DFT-HSE06 gives MgHg2Pb2Te5 (Imm2) a mass density of 6.200 g/cm³, a mean nearest-neighbour (NN) spacing of 2.924 angstrom, a cell parameter a of 4.731 angstrom, a length of lattice vector b of 4.735 angstrom, a unit-cell edge length c of 35.34 angstrom and an average Pb-site bond length (4 nearest neighbors) of 3.132 angstrom.